First-principles data

Formula & Symmetry & Functional & Remark & Net moment [μB/atom] \\
\hline
KPrPdO3 & C2/m & DFT-PBE & 4f moments left out & 0.00 \\
(PCl3)(POCl3) & P-1 & r2SCAN+rVV10 & - & 0.00 \\
CePd6Bi & Fm-3m & DFT-PBE & - & 0.05 \\
CaFePH & P4/nmm & DFT (r2SCAN) & - & 0.00 \\
ZrNH & F-43m & r2SCAN+rVV10 & - & 0.00 \\
LaCoO2 & R-3m & r2SCAN+U & - & 0.00 \\
Cs2CuPdCl5 & P4/mmm & r2SCAN+rVV10 & - & 0.00 \\
Ni2NbSn & Fm-3m & DFT (r2SCAN) & - & 0.00 \\
U2Mn3FeGe4 & C2/m & DFT (r2SCAN) & - & 0.82 \\
BeB2H2 & P-3m1 & DFT-PBE & - & 0.00 \\
Ba2AuP & Fm-3m & DFT (r2SCAN) & - & 0.00 \\
ZrN2 & I4/mcm & DFT (r2SCAN) & - & 0.00 \\
LaSbOSe2 & P-42m & DFT (r2SCAN) & - & 0.00 \\
MgZnSi2P4 & C2 & DFT (r2SCAN) & - & 0.00 \\
Ru2ZnB2 & Cmmm & DFT (r2SCAN) & - & 0.00 \\
RbCuCrS3 & Cmcm & DFT (r2SCAN) & - & 0.35 \\
NiGa & P213 & DFT (r2SCAN) & - & 0.00 \\
KPtTl & P4/nmm & DFT (r2SCAN) & - & 0.00 \\
AgBaYSe3 & Cmcm & DFT (r2SCAN) & - & 0.00 \\
Ti2FeIr & Fm-3m & DFT (r2SCAN) & - & 0.22 \\
CdBr2 (cadmium bromide) & Pnnm & DFT (r2SCAN) & - & 0.00 \\
LuHfO3F & P-1 & hybrid DFT (HSE06) & - & 0.00 \\
Sc2NiP2 & P63/mmc & DFT (r2SCAN) & - & 0.00 \\
SrN (strontium mononitride) & C2/m & DFT (r2SCAN) & - & 0.00 \\
Y5Al3 & P63/mcm & DFT-PBE & - & 0.00 \\
K2CoCl6 & Fm-3m & r2SCAN+U+rVV10 & - & 0.00 \\
NiMnTc2O6 & R3 & r2SCAN+U & - & 0.10 \\
AgBrCl & C2/m & r2SCAN+rVV10 & - & 0.00 \\
AcOCl & P4/nmm & r2SCAN+rVV10 & - & 0.00 \\
Cs2SrCl4 & I4/mmm & r2SCAN+rVV10 & - & 0.00 \\
CuZrF6 (copper(II) hexafluorozirconate) & I4/mmm & DFT-PBE & - & 0.00 \\
CrO (chromium(II) oxide) & R-3m & r2SCAN+U & - & 0.00 \\